Simulation summary

| crystal | space group | case | functional | remark | result |
|---|---|---|---|---|---|
| Cr3Fe | Pm-3n, cubic | - | r²SCAN | doubtful | isotropic Poisson ratio (VRH) 0.295; longitudinal sound velocity v_l (polycrystalline) 7.653 km s⁻¹; isotropic aggregate V_S 4.123 km s⁻¹; elastic Debye temperature θ_D 615.8 K |
| AuZnInSe3 | Cm | P1 order with 57% unlike pairs | r²SCAN | doubtful: it includes the strain energy of another functional's geometry | energy relative to the Cm ordering -18.67 meV per atom |
| BaLaAl2O6 | P4/mmm, tetragonal | - | GGA-PBEsol | - | computed VBM–CBM gap 0.00 eV |
| CaBi2TiO6 | R3, rhombohedral | - | QSGW | - | computed VBM–CBM gap 4.84 eV |
| Sc2NiCu2 | I4/mmm, tetragonal | - | HSE | - | volume 15.4 Å³/atom |
| ScAuNiGa | P63mc, hexagonal | - | WC | - | computed VBM–CBM gap 0.00 eV |
| K4Pt2Te3Se | Cm, monoclinic | - | HSE | - | computed VBM–CBM gap 1.67 eV |
| GeSiO4 | Fdd2, orthorhombic | uniaxial strain ∥ [001]: -1.5% | r²SCAN | doubtful | directionally averaged hole effective mass (harmonic mean) 3.606 mₑ |